Computed values

With r²SCAN, we obtain for an O atom (bonded to 3 Ga; 2.81 Å from the defect) at interstitial H (charge -1; as H on metal; nearest metals Ga at 1.6 Å, Ga at 2.4 Å, Ga at 2.6 Å, Ga at 2.9 Å and Ga at 2.9 Å) in am-Ga2O3 (remark: not checked against measurements; a learned potential made the glass; the structure isn't a minimum in HSE06; usually not the lowest form at this charge; without the cell's charged background, about 0.2 eV higher per unit of positive charge; with the core hole its sign may differ) an initial-state O 1s core-level binding energy shift relative to the O average in the defect-free film of 0.17 eV and an initial-state O 1s core-level binding energy shift relative to the same atom in the defect-free structure of 0.07 eV.